crystal & space group & system & method & remark & surface energy [J/m2] \\
\hline
(100) MgSc$_{2}$Au$_{2}$ surface & P4/mbm, no. 127 & 15.3 Å film & DFT (PBEsol) & - & 1.5 \\
(110) Mg$_{4}$La$_{2}$PtAg surface & Amm2, no. 38 & 5.8 Å film & vdW-DF2 & doubtful: it includes the strain energy of another functional's geometry & 1.0 \\